r2SCAN run on Zn₂Ir₄TiHf (I4̄m2), (001) in-plane biaxial strain of +1.6% finished: out-of-plane strain normal to (001) = -2.010 %
PBEsol run on Hf₂GeSiO₈ (P4̄m2), (001) in-plane biaxial strain of +0.5% finished: out-of-plane strain normal to (001) = -0.508 %
r2SCAN run on Zn₂Rh₄TiGe (P4/mmm), (001) in-plane biaxial strain of -2% finished: out-of-plane strain normal to (001) = 3.234 %
PBEsol run on PdCo₂Fe₅ (I4̄m2), (001) in-plane biaxial strain of +1% finished: out-of-plane strain normal to (001) = -1.494 %
r2SCAN run on CuAgCs₂Br₆ (I4/mmm), (001) in-plane biaxial strain of +2% finished: out-of-plane strain normal to (001) = -0.885 %
PBEsol run on Fe₄V₃ (I4/mmm), (001) in-plane biaxial strain of -2% (remark: doubtful) finished: out-of-plane strain normal to (001) = 1.825 %
PBEsol run on PdNiCo₁₀Mn₈ (I4/mmm), (001) in-plane biaxial strain of +2.4% finished: out-of-plane strain normal to (001) = -2.771 %
PBEsol run on Ruddlesden-Popper TiSr₂O₄, (001) in-plane biaxial strain of +1% finished: out-of-plane strain normal to (001) = -0.651 %